Calculated properties

When ferroelectric orthorhombic (Pca2_1) Hf₀.₅Zr₀.₅O₂(111) sandwiched between short-circuited Rh(111) electrodes (6 cation planes thick, ordered alloy, fcc Rh strained to fit the film, abrupt single-domain model, polarization counted from cubic fluorite, with 1/2 O added for each outermost cation at its top interface, polarized toward the top interface, at the interface that the polarization points toward) is calculated with r2SCAN+rVV10 (remark: not checked against measurements; the film reconstructed here), the areal density of contacts from the film's Zr to the electrode's Rh is 13.3 per nm², the shortest length of contacts from the film's Zr to the electrode's Rh is 3.17 Å and the mean length of contacts from the film's Zr to the electrode's Rh is 3.35 Å.